First-principles data

With optB88-vdW, we obtain for As2In6PSb3 [Cm] (+1% biaxial strain in the (100) plane) a density of states within about 0.4 eV of the Fermi energy of 0.443 states/eV per atom.

Calculations on B4Co6Li [P-6m2] (on the lattice of LiCo6P4) with GGA-PBEsol (remark: doubtful: a control may not isolate what it is meant to, or may not be quite as described) yield a density of states within about 0.4 eV of the Fermi energy of 1.104 states/eV per atom.

With GGA-PBEsol, we obtain for Co2NiSi6 [Cmcm] a density of states within about 0.4 eV of the Fermi energy of 0.268 states/eV per atom.

With SCAN, we obtain for Ti4CoNi3Si4 [Pm] (-2% biaxial strain in the (001) plane) a density of states within about 0.4 eV of the Fermi energy of 0.546 states/eV per atom.

With GGA-PBEsol, we obtain for C3NbTa2 [P-6m2] (-3% uniaxial strain along [0001], other dimensions held) a density of states within about 0.4 eV of the Fermi energy of 0.395 states/eV per atom.

With r²SCAN, we obtain for CN5V6 [P2/m] a density of states within about 0.4 eV of the Fermi energy of 0.767 states/eV per atom.

With PBE+D3(BJ), we obtain for ReSSe [P3m1] a density of states within about 0.4 eV of the Fermi energy of 0.723 states/eV per atom.

Calculations on Ag2Se [Cmce] with r²SCAN (remark: doubtful: it relaxed to a cell whose proportions differ from the given one's by over 8%) yield a density of states within about 0.4 eV of the Fermi energy of 0.057 states/eV per atom, a Voigt–Reuss–Hill shear modulus of 6.57 GPa, a VRH-averaged elastic modulus E of 19.08 GPa, a relative energy E_rel (reference: Cmcm structure) of 22.90 meV atom⁻¹, a Poisson's ratio (Voigt–Reuss–Hill average) of 0.451 and a longitudinal sound speed in the polycrystalline material of 3.067 km s⁻¹.

With GGA-PBE, we obtain for O4TiV [I4_1md] a density of states within about 0.4 eV of the Fermi energy of 0.314 states/eV per atom, a DOS spin polarization near EF of 93.54 % and a largest atomic spin magnetic moment of 0.757 Bohr magnetons.

With GGA-PBEsol, we obtain for CoNi3Si8 [C2/m] (+0.5% uniaxial strain along [010]) a density of states within about 0.4 eV of the Fermi energy of 0.193 states/eV per atom, a total energy per atom referenced to zero strain of 0.142 meV atom⁻¹ and an applied uniaxial stress (σ > 0 for tension) of 0.874 GPa.

With GGA-PBEsol, we obtain for MnTe [R-3m] (remark: doubtful) a density of states within about 0.4 eV of the Fermi energy of 0.280 states/eV per atom.

With GGA-PBEsol, we obtain for HfRe2Si2Zr [Amm2] a density of states within about 0.4 eV of the Fermi energy of 0.263 states/eV per atom.

With BLYP, we obtain for MoNb2O8V [Pm] (-1% uniaxial strain along [100]) a density of states within about 0.4 eV of the Fermi energy of 0.526 states/eV per atom, a DOS spin polarization near EF of 18.78 % and a largest atomic spin magnetic moment of 1.128 Bohr magnetons.

With rSCAN, we obtain for Nb3O8W [Cmmm] (at 9 GPa) a density of states within about 0.4 eV of the Fermi energy of 0.404 states/eV per atom.

Calculations on NbO8Ti3 [C2/m] (+1.2% biaxial strain in the (001) plane) with GGA-PBE (remark: doubtful: the average over energy may be far from the value at the Fermi level itself, and can even change the other way) yield a density of states within about 0.4 eV of the Fermi energy of 0.361 states/eV per atom and a DOS spin polarization near EF of 30.98 %.

Calculations on C2SiW [P3m1] (P3m1 order with 12% unlike pairs) with GGA-PBEsol yield a density of states within about 0.4 eV of the Fermi energy of 0.339 states/eV per atom and a total energy with respect to the P63mc-ordered phase of -134.9 meV atom⁻¹.